ScTi₂Nb₅S₁₂ (P321, trigonal) / r²SCAN / heat of formation -1.49 eV atom⁻¹
Ru₂IrO₅ (Pmn2₁, orthorhombic) / r²SCAN / heat of formation -0.94 eV atom⁻¹
VAsO3 (Pnma) / r2SCAN+U / heat of formation -1.84 eV atom⁻¹
LiMnGe (P6₃/mmc, hexagonal) / r²SCAN / heat of formation -0.30 eV atom⁻¹
Cs2Mg3H8 (C2/m) / r²SCAN / heat of formation -0.29 eV atom⁻¹
GaNbWO₆ (P-1, triclinic) / r²SCAN / heat of formation -2.37 eV atom⁻¹
ordered BiSb₁.₅P₁.₅ (P-1, triclinic) / r2SCAN+rVV10 / heat of formation 0.02 eV atom⁻¹
Na₂MgSc₂Te₅ (P3m1, trigonal) / r²SCAN / heat of formation -1.32 eV atom⁻¹
Fe₂NbSb (Pmn2₁, orthorhombic), NSP calculation / r2SCAN+rVV10 / heat of formation 0.38 eV atom⁻¹
NiIn₂O₅ (P2₁/c, monoclinic) / r2SCAN+U / heat of formation -1.27 eV atom⁻¹
ZnGaSe₂ (P4/nmm, tetragonal) / r2SCAN+rVV10 / heat of formation -0.48 eV atom⁻¹
YScO₂(O₂) (P-1, triclinic) / r²SCAN / heat of formation -3.17 eV atom⁻¹
Sn₃Se₇ (P1, triclinic) / r2SCAN+rVV10 / heat of formation -0.39 eV atom⁻¹
TaZn (Pnma, orthorhombic) / r²SCAN / heat of formation -0.02 eV atom⁻¹
Ni6MnFe2Si3O16 (R3m) / HSE / heat of formation -2.02 eV atom⁻¹
NbCoB (Pnma, orthorhombic) / r²SCAN / heat of formation -0.52 eV atom⁻¹